Simulation summary

Calculations on Na3O3SV in #161 (at 300 kelvin) with r²SCAN yield a lattice thermal conductivity κ_L in the a direction of 1.1 W/m·K, a κ_ph ∥ b of 1.1 W/m·K and a lattice thermal conductivity along the c axis of 1.4 W/m·K.
Calculations on Ge2O6Ti in #15 (at 300 kelvin) with r²SCAN yield a lattice thermal conductivity (k_L) of 3.4 W/m·K, a lattice thermal conductivity without isotope scattering of 3.4 W/m·K, a κ_L at 100 nm grain size of 2.9 W/m·K, a thermal diffusivity due to phonons of 1.5 mm²/s, an isochoric heat capacity per unit volume of 2.28 MJ/(m³ K) and a heat-capacity-weighted mean anharmonic linewidth relative to frequency (%) of 2.8.